Simulation summary

Within r2SCAN+D3(BJ)-ATM, calcium silicon nitride (I-42d) is found to have a conduction-band effective mass of 1.36 m0. AuI5K2 (C2/m) was studied in DFT-HSE06, where its conduction-band effective mass equals 0.18 m0. Within DFT-r2SCAN, Au2S4SnSr (I222) is found to have a conduction-band effective mass of 0.42 m0. A two-dimensional crystal of copper(II) sulfate (P2_1/m) (3 layers) was studied in HISS (remark: not the ground state; doubtful), where its conduction-band effective mass equals 3.21 m0.